Simulation summary

dissociation step *CHCC → *CH + *C2 on the (0001) facet of Ru
functional: rev-vdW-DF2
remark: this method missed its lab check
activation barrier from the adsorbed reactant: 1.00 eV